DFT results

complex of one oxygen vacancy and 2 hydrogen atoms near the interface of Si4O5N2 on Si(001), 4.7 Å into the amorphous Si4O5N2 from interface 1 by DFT-r2SCAN (remark: one site in one model; one charge is only metastable; the passivant doesn't stay bonded at the defect; its depth differs with its charge; the same calculation in HSE06 missed its lab check) => Et − Ev (+1/0), Si -4.08 eV
oxygen vacancy near the interface of silicon (001) with HfSiO4, 2.9 Å into the amorphous HfSiO4 from interface 2, the lower (001) face of Si against HfSiO4, at a site bonded to 3 Hf by DFT-r2SCAN (remark: one site in one model; includes a wider rearrangement of the stack; not converged with the cell's size; a lower structure may be missing; the same calculation in HSE06 missed its lab check) => Et − Ev (+2/0), Si 0.28 eV
P on Si's site near the interface of SiO2 on Si(001) (model 3), 0.3 Å into the Si from interface 1 by TASK (remark: one site in one model; the same calculation in HSE06 missed its lab check) => Et − Ev (+1/0), Si 0.52 eV
an N vacancy near the interface of Si3N4 on Si(001), 0.3 Å into the amorphous Si3N4 from interface 1 by TASK (remark: one site in one model; one charge is only metastable; the defect moves or rebonds away from this site; the carrier is trapped on other atoms nearby; the same calculation in HSE06 missed its lab check) => Et − Ev (+1/0), Si 3.98 eV